{"compound": "BaAuSn3", "space_group": "I4mm", "method": "r2SCAN meta-GGA", "B_0 [GPa]": 56}